Calculated properties

Formula  Method  Remark  Result
elementary step cyclo[C(CHCH)CHCHCHCHCH]* + O* -> cyclo[C(CHC)CHCHCHCHCH]* + OH* on the Ru(0001) surface  harmonic transition-state theory on r2SCAN+rVV10//rev-vdW-DF2  the same calculation in rev-vdW-DF2 missed its lab check on barriers  log10 of the site-normalized forward rate constant in s⁻¹ at unit coverages, 200 °C -2.3; log10 of the site-normalized forward rate constant in s⁻¹ at unit coverages, 300 °C 0.4; log10 of the site-normalized forward rate constant in s⁻¹ at unit coverages, 400 °C 2.3; log₁₀(k_−1/s⁻¹), reverse step, per site with θ = 1 for each reacting adsorbate, T = 300 °C 4.4
elementary step MoO₂Cl* + * → MoO₂* + Cl* on Mo(321)  harmonic transition-state theory on optB88-vdW//rev-vdW-DF2  the same calculation in rev-vdW-DF2 missed its lab check on barriers  log10 of the forward rate constant in s⁻¹ at 200 °C 10.3; log10 of the forward rate constant in s⁻¹ at 300 °C 10.7; log10 of the forward rate constant in s⁻¹ at 400 °C 11.0; log₁₀(k_−1/s⁻¹), reverse step, per site with θ = 1 for each reacting adsorbate, T = 300 °C 2.7